Computed values

Crystal, Case, Method, Remark, "Atomic binding energy to the surface, referenced to the atom in vacuum (positive if bound) [eV]"
Ag adatom on W(110), unreacted with the surface, DFT (PBEsol), the same calculation in r2SCAN+rVV10 missed its lab check, 3.11
"single W adatom on θ-TaN(0001), with a full layer of NH in the places of the next N", unreacted with the surface, r2SCAN+rVV10, this method missed its lab check; rests on an intact structure that is metastable against reacting with the surface; the program warned about an electronic state; the slab's magnetism may be an artefact; an idealized termination, 4.36